crystal & space group & functional & remark & result \\
\hline
CaZnSiTe4 & I-4 & HLE17 & - & hole effective mass mh* harmonically averaged over directions 1.077 m_e \\
Ba4 Hf3 O12 Ti1 & Amm2 & DFT-r2SCAN & doubtful: two programs disagree under PBEsol & hole effective mass mh* harmonically averaged over directions 1.348 m_e \\
N1 P1 Se1 & I212121 & DFT-PBEsol & - & hole effective mass mh* harmonically averaged over directions 0.861 m_e; modulus of rigidity (Hill average) 26.01 GPa; modulus of elasticity (Hill average) 60.17 GPa; Poisson's ratio νH in the Hill approximation 0.157; polycrystalline longitudinal sound velocity 4.238 km/s \\
O8 P2 Pb1 Zr1 & P-3m1 & MS-PBEl & doubtful & hole effective mass mh* harmonically averaged over directions 4.675 m_e \\
K2ScSbTe4 & P2/m & DFT-r2SCAN & - & hole effective mass mh* harmonically averaged over directions 0.593 m_e \\
Cd4 S1 Se1 Te2 & Amm2 & DFT-HSE06 & - & hole effective mass mh* harmonically averaged over directions 0.257 m_e \\
As1 La1 S1 Sr1 & R3m & r2SCAN+D3(BJ)-ATM & - & hole effective mass mh* harmonically averaged over directions 0.619 m_e \\
Cl1 F3 Sn2 & Cmcm & SOGGA & - & hole effective mass mh* harmonically averaged over directions 0.999 m_e \\
Ag1 Na1 Se1 & Cmme & TM & doubtful: it relaxed to a cell whose proportions differ from the given one's by over 8% & hole effective mass mh* harmonically averaged over directions 1.104 m_e \\
Ag2 Hf1 Li1 Na1 S4 & P-42m & DFT-r2SCAN & doubtful & hole effective mass mh* harmonically averaged over directions 0.929 m_e \\
Al2 N3 Sc1 & I-4m2 & DFT-r2SCAN & doubtful & hole effective mass mh* harmonically averaged over directions 1.771 m_e \\
H6 Ir1 Pb1 Rb1 & P3m1 & PBEsol+SOC & - & hole effective mass mh* harmonically averaged over directions 1.415 m_e \\
Al1 Cu1 Hg2 S4 & I-4 & r2SCAN+D4 & - & hole effective mass mh* harmonically averaged over directions 0.311 m_e \\
Cd1 K1 Li1 O2 & P3m1 & MS-PBEl & - & hole effective mass mh* harmonically averaged over directions 1.052 m_e \\
Fr1 In1 Te2 & P63/mmc & SCAN & - & hole effective mass mh* harmonically averaged over directions 0.498 m_e \\
Bi1 Sb2 Sc1 Se2 Te4 & Pm & optB88-vdW & - & hole effective mass mh* harmonically averaged over directions 0.254 m_e \\